Calculated properties

free-standing (110) slab of tetragonal (P42/nmc) Hf<sub>0.5</sub>Zr<sub>0.5</sub>O<sub>2</sub> with 8 cation layers, indexed using lattice parameters 3.6, 3.6 and 5.2 Å, alternating planes of hafnium and zirconium, uptake of 2 H<sub>2</sub>O per 26 Å² cell on each face / r2SCAN+rVV10 (remark: not checked against measurements; it may have no barrier to the lower form; only metastable) / in-plane surface stress τ in the direction of the 5.06 Å cell vector (positive in tension) -0.83 N/m / τ<sub>⊥</sub> (surface stress normal to the 5.06 Å cell edge, tension positive) 0.27 N/m / surface shear stress magnitude along the 5.06 Å cell vector 0.01 N/m